crystal  space group  case  functional  remark  ΔE for the lowest-energy site swap of two unlike atoms [eV]
nickeline (NiAs)  P63/mmc  -  r2SCAN meta-GGA  another defect is cheaper  3.48
Fe₇Ga₃  R3̄m  elements: metals  r2SCAN meta-GGA  -  -0.39
orthorhombic zinc germanium dinitride  Pna2₁  elements: metals  DFT (PBEsol)  -  1.82
MgCoNi  Amm2  -  r2SCAN meta-GGA  -  0.12
BiThTe  P4/nmm  -  r2SCAN+rVV10  -  0.40
CdAlSbTe  R3m  -  r2SCAN+rVV10  -  0.34
TaFeB  P6̄2m  -  r2SCAN meta-GGA  -  3.52
La₉Co₂Sn₃  P3̄m1  -  r2SCAN meta-GGA  another defect is cheaper  1.79
Sr3BiN  Pm-3m  -  r2SCAN meta-GGA  -  7.18
Fe₂AlSi  Pm3̄m  -  r2SCAN meta-GGA  -  0.06
GdPb₃  Pm3̄m  -  r2SCAN meta-GGA  -  1.29
CdSn₂As₂  R3̄m  -  r2SCAN+rVV10  -  0.19
Ag₂BeSnS₄  I4̄  elements: metals  r2SCAN meta-GGA  -  1.09
chalcopyrite BeGeP₂  -  -  HSE06 hybrid DFT  -  1.04
Ag₂CdGeS₄  Pc  -  r2SCAN meta-GGA  -  0.22
Ag₂HgSiSe₄  I4̄2m  -  r2SCAN+rVV10  -  0.12